{"compound": "amorphous InGaZnO4", "system": "O atom (bonded to 2 In, 1 Ga and 1 Zn at 1.94 to 2.32 Å), pristine structure from quench run 1", "method": "LAK on r2SCAN geometries", "remark": "such values missed their lab check; a learned potential made the glass", "quadrupole coupling C_Q of ¹⁷O [MHz]": -3.12}